crystal & system & functional & remark & segregation energy from a substitutional site in bulk MoSi2 (negative if bound) (most stable site) [eV] \\
\hline
Co-for-Si substitution at the (114)[1$\bar{1}$0] symmetric tilt grain boundary in MoSi$_{2}$ with the C11b structure & one solute atom per 0.81 nm² & r²SCAN & not checked against measurements & -2.69 \\